First-principles data

Formula & Symmetry & Case & Functional & Remark & Result \\
\hline
W$_3$Si$_2$ & P4/mbm, No. 127 & under biaxial strain of -1% in the (001) plane & HISS+SOC & - & computed energy gap 0.00 eV \\
LuFeNSe & P4/mmm & - & r2SCAN meta-GGA & not the ground state & net magnetization 0.91 μB/atom \\
Sc2CF2 & R-3m & - & r2SCAN+D3(BJ) & - & cell length a 3.266 Å; unit-cell edge length c 21.07 Å; mass per unit volume 3.582 g/cc; average nearest-neighbor distance 2.211 Å \\
ZrSi$_5$N$_8$ & I-4, No. 82 & - & DFT-LDA & - & formation energy per atom -1.28 eV atom⁻¹ \\